ClF3Rb4 in #221
functional: GGA-PBEsol
ρ: 3.423 g/cm^3
mean distance to the closest neighbouring atom: 2.975 angstrom
a-axis length: 5.950 angstrom
mean interatomic distance between fluorine and its 6 nearest neighbouring atoms: 2.975 angstrom
mean interatomic distance between chlorine and its 6 nearest neighbouring atoms: 2.975 angstrom